We ran PBE on a neutral Se antisite on the Mg site (SeMg) in kieserite-type MgH2SeO5 (36-atom cell) and found that its mean outward displacement of first-shell atoms from the defect site is 0.296 angstrom and its largest displacement of a host atom is 0.865 angstrom.